DFT results

At the PBEsol level, ordered CdS0.5Se0.5 (No. 129) shows an E_f of -0.49 eV atom⁻¹.

At the SCAN level, rock-salt TaC (remark: without LO-TO splitting) shows a top zone-centre optical mode of 531 cm^-1.

According to r²SCAN+SOC, rubidium bismuth oxide (RbBiO2) (No. 166) has an average electron effective mass of 0.35 m_e.

At the PBE0@PBE level, ordered Hg0.5Zn0.5S (No. 8) (biaxially strained by -1.5% in the (010) plane) shows a calculated electronic band gap of 2.24 eV.

According to PBE+D3(BJ), SnP (P-3m1) has an E_f of -0.02 eV atom⁻¹.

According to PBE, SbB2P3 (No. 156) (keeping the GaB2P3 lattice) has a density of states within about 0.2 eV of the Fermi energy of 0.341 states/eV per atom.

Experiment gives La2O3 (C-form, Ia-3) an optical gap of 5.6 eV (film, onset of strong absorption, UV absorption edge). At the r²SCAN+D4 level, lanthanum oxide (La2O3) (No. 164) (+2.4% biaxial strain in (10-10), no Poisson relaxation) shows a calculated smallest direct gap of 4.341 eV.

According to PBE, InAlSb2 (P3m1) (-1.2% biaxial strain in the (0001) plane) (remark: without LO-TO splitting) has a top zone-centre optical mode of 299 cm^-1.

According to PBEsol, ilmenite-type MgSnO3 (pressure: 2.5 GPa) has a V/N of 11.2 A^3/atom.

At the PBE level, ordered Mn3Al0.5Ga0.5C (No. 123) shows an E_f of -0.20 eV atom⁻¹.

In experiments on unstrained AuCu3 (Pm-3m), the band gap is 0 eV (a metal, no gap). According to PBEsol, L12 AuCu3 (No. 221) (+1.6% biaxial strain in (001), no Poisson relaxation) has a calculated electronic band gap of 0.00 eV.

As measured, TiAl (P4/mmm) has a density of 3.91 g/cm³. According to r2SCAN, TiAl intermetallic (No. 129) has a lattice parameter along the a axis of 2.831 Å, a unit-cell parameter c of 8.145 Å, a mass density of 3.807 g cm⁻³, an average nearest-neighbor distance ⟨d_NN⟩ of 2.830 Å, a min. Al–1NN distance of 2.828 Å and a largest Al–ligand distance in the first coordination shell of 2.838 Å.

At the PBE level, a sheet of WS2 (-2% biaxial strain in its plane) shows a CBM depth below vacuum of 3.69 eV.

According to PBE, a sheet of In3GaSe3S (-2.4% biaxial strain in its plane) (remark: doubtful) has a valence band maximum below the vacuum level of 5.73 eV.

At the r2SCAN level, vanadium tungsten nitride (VWN2) (No. 25) (uniaxial strain ∥ [001]: -0.8%) shows a lattice parameter along the a axis of 2.764 Å, a b-axis length of 2.822 Å, a unit-cell parameter c of 4.815 Å, a mass density of 11.62 g cm⁻³, an average nearest-neighbor distance ⟨d_NN⟩ of 2.114 Å and a min. V–1NN distance of 2.109 Å.

According to PBE+D3(BJ), AuInSSe (No. 160) has an E_f of -0.26 eV atom⁻¹.

At the LAK level, BaLaBi intermetallic (No. 139) shows a density of states within about 0.2 eV of the Fermi energy of 1.152 states/eV per atom.

At the LDA level, MnCoPtNi intermetallic (No. 47) shows a mass density of 13.30 g cm⁻³, an average nearest-neighbor distance ⟨d_NN⟩ of 2.514 Å, a lattice parameter along the a axis of 3.544 Å, a b-axis length of 3.567 Å, a unit-cell parameter c of 3.632 Å and a mean bond length between the Mn site and its 12 nearest neighbours of 2.532 Å.

At the PBEsol level, alpha-GaF3 (keeping the AlF3 lattice) shows a low-frequency dielectric constant of 6.6.

According to PBE, SnTiWTe6 (Cm) has a mean bond length between the W site and its 6 nearest neighbours of 2.765 Å.

According to HSE06@PBE, GeSiN2O (No. 4) (+3% biaxial strain in (100), no Poisson relaxation) has a calculated electronic band gap of 4.52 eV.

According to PBE+D3(BJ), BiVS2Se2 (No. 156) has a lattice parameter along the a axis of 3.427 Å, a unit-cell parameter c of 12.70 Å, a mass density of 6.197 g cm⁻³ and an average nearest-neighbor distance ⟨d_NN⟩ of 2.615 Å.

At the EAM (force field) level, Fe2CoPt intermetallic (No. 65) shows a lowest Γ-point phonon frequency excluding acoustic modes (imaginary reported as negative) of 82.23 cm^-1.

According to PBE, a two-dimensional crystal of ordered W0.5Mo0.5Se2 has a lowest Γ-point phonon frequency excluding acoustic modes (imaginary reported as negative) of 100.0 cm^-1.